Simulation summary

ZnSnO3 in R32 / LDA+U / min. optical phonon freq. at Γ (imag. as negative) 109.1 cm-1
H$_4$Li$_2$Pd in I4/mmm / PBE / min. optical phonon freq. at Γ (imag. as negative) 207.6 cm-1
Al$_4$N$_3$P in P$\bar{4}$3m / LDA / min. optical phonon freq. at Γ (imag. as negative) 241.8 cm-1
silver cobalt oxide in R$\bar{3}$m / PBE+U / min. optical phonon freq. at Γ (imag. as negative) -53.05 cm-1